Computed values

Task: estimate the r²SCAN molecular dynamics result for the recoil ejection of SiH3 from the surface of H-covered Si(111) (one H on each first-layer Si) after incorporating 3.5 HCl units per nm² of surface (single trajectory, recoil energy 3.985 eV, whole SiH3 group kicked along the outward surface normal, 1 Si–Si bond to the surface, group's Si atom 0.89 Å below the topmost atom, 1.15 nm² cell, 0 K).
Answer: magnetic moment within the SiH3's atomic spheres (at 10.48 fs) 0.00 μB, magnetic moment within the SiH3's atomic spheres (at 23.16 fs) 0.00 μB, magnetic moment within the SiH3's atomic spheres (at 38.56 fs) 0.00 μB, magnetic moment within the SiH3's atomic spheres (at 60.56 fs) 0.22 μB and magnetic moment within the SiH3's atomic spheres (at 91.36 fs) 0.28 μB